Simulation summary

| compound | system | theory | remark | reacting C–H bond distance at the saddle point [Å] | reacting H–Ru bond distance at the saddle point [Å] | reacting C–Ru bond distance at the saddle point [Å] |
|---|---|---|---|---|---|---|
| clean (0001) facet of Ru | reaction Ru(chd)(CO)3 → C9H7O3Ru* + H* (by C-H scission; Ru(chd)(CO)3 = tricarbonyl(1,3-cyclohexadiene)ruthenium) at a full inhibitor layer of butanethiol (bound by BuSH → C4H9S* + ½ H2; 5.7 per nm²), less one molecule per cell,, 1.57 nm² cell | r2SCAN+rVV10 | an unconfirmed saddle | 1.81 | 1.80 | 3.45 |